DFT results

H/Si(111) at a coverage of one H on every top-layer Si atom, etch step (*Si)GeI3 → *SiI + GeI2(g) (GeI2 leaving), simulation cell of 1.15 nm² | r2SCAN+rVV10 | new Si-I bond length in the product: 2.48 angstrom